First-principles data

At the DFT-LDA level, a freestanding sheet of trigonal ScGe<sub>2</sub>SbS<sub>5</sub> (space group P3m1, #156) (layer number N = 1) shows a conduction-band effective mass of 1.34 m₀. According to GLLB-SC, HgZn7Se8 (space group Pm) has a conduction-band effective mass of 0.10 m₀. At the GLLB-SC level, Zn4Sn2SiGeN8 (space group P1) shows a conduction-band effective mass of 0.18 m₀. At the MS2 level, rhombohedral Al<sub>5</sub>PAs<sub>4</sub> (space group R3m, #160) shows a conduction-band effective mass of 0.33 m₀. According to DFT-LDA, rhombohedral PbTiCl<sub>6</sub> (space group R3, #146) (remark: doubtful) has a conduction-band effective mass of 7.13 m₀. According to optB88-vdW, a freestanding sheet of monoclinic HfZrS<sub>4</sub> (space group C2/m, #12) (layer number N = 1) (remark: doubtful) has a conduction-band effective mass of 0.48 m₀. At the LAK level, Na2MgSeS (space group I212121) (remark: doubtful: the cell isn't fully relaxed) shows a conduction-band effective mass of 0.30 m₀. At the r2SCAN+rVV10 level, a sheet of InOBr (space group Pmmn) (2 layers) shows a conduction-band effective mass of 0.31 m₀. According to GGA-PBEsol, orthorhombic Sr<sub>3</sub>SnHf<sub>2</sub>O<sub>9</sub> (space group Cmmm, #65) has a conduction-band effective mass of 0.41 m₀. According to DFT-LDA, a freestanding sheet of r-BN (space group R3m, #160) (layer number N = 1) has a conduction-band effective mass of 0.92 m₀. At the GGA-PBE level, rhombohedral SrCaBrCl<sub>3</sub> (space group R3m, #160) shows a conduction-band effective mass of 0.37 m₀. According to r2SCAN meta-GGA, K3NaAg8S6 (space group Cm) has a conduction-band effective mass of 0.23 m₀.